DFT results

r2SCAN meta-GGA predicts that the Ca₂In₃ (100) surface (Fdd2) (10.8 Å thick) has a surface energy γ of 0.74 J m-2.
r2SCAN meta-GGA predicts that the TiCo₈ (100) surface (I4/mmm) (11.2 Å thick) (remark: doubtful) has a surface energy γ of 2.80 J m-2.
HSE06 hybrid DFT gives the Sc₂WBiO₈ (010) surface (Cmmm) (3.4 Å thick) (remark: doubtful: it includes the strain energy of another functional's geometry) a surface energy γ of 0.93 J m-2.
DFT (PBEsol) predicts that the CrRuIrGa (110) surface (F4̄3m) (8.4 Å thick) (remark: not the ground state) has a surface energy γ of 2.45 J m-2.